Al3AsSb2 [Imm2, no. 44]; PET-OMat-S (machine-learned potential); Debye temperature from elastic constants: 306.2 K
ordered SrS0.75Se0.25 [Pm-3m, no. 221]; PBEsol; heat of formation: -2.17 eV per atom